PBEsol run on RuCoNiAl3 (P4mm, #99), +2% (001) biaxial strain finished: phonon-induced electrical resistivity parallel to the basal plane at 300 K = 10.25 μΩ·cm, c-axis resistivity due to electron-phonon scattering at 300 K = 11.64 μΩ·cm, λep = 0.146, average distance an electron travels between collisions at 300 K = 19.33 nm
PBEsol run on CoSn2 (I4/mcm), +1.2% uniaxial strain along [100] finished: calculated bandgap energy = 0.00 eV
DD-r²SCANH run on SnSi3O8 (C2/m, #12) finished: calculated bandgap energy = 6.94 eV
r2SCAN run on HfNb3N4 (Pmm2, #25) finished: volume per atom = 10.9 Å³/atom
PET-OMAD-S (machine-learned potential) run on WZrGe2 (P-6m2) (remark: doubtful: it relaxed to a cell whose proportions differ from the given one's by over 8%) finished: volume per atom = 17.4 Å³/atom
PBEsol run on B5N3PAs (Imm2) finished: B0 = 249 GPa
PBEsol run on BaSrLaRuO6 (R3, #146), +1.5% strain applied along the [11-20] axis (remark: not the ground state) finished: volume per atom = 15.0 Å³/atom
BEEF-vdW run on RbNaBr2 (R-3m) finished: B0 = 15 GPa
rVV10 run on TiSnSeTe3 (P3m1) finished: volume per atom = 29.0 Å³/atom
r2SCAN run on Y2SbSe (R-3m, #166), in the Sc2SbSe lattice finished: lowest Γ-point phonon frequency excluding acoustic modes (imaginary reported as negative) = 165.2 cm-1
HSE06 run on B27 TiSi, +1.6% (100) biaxial strain finished: lowest Γ-point phonon frequency excluding acoustic modes (imaginary reported as negative) = 173.7 cm-1
r²SCAN+D3(BJ) run on SnPtS2Se2 (C2/m, #12), +0.8% strain applied along the [001] axis finished: energy difference ΔE with respect to the unstrained lattice = 0.542 meV/atom, axial stress under uniaxial loading (tensile positive) = 0.975 GPa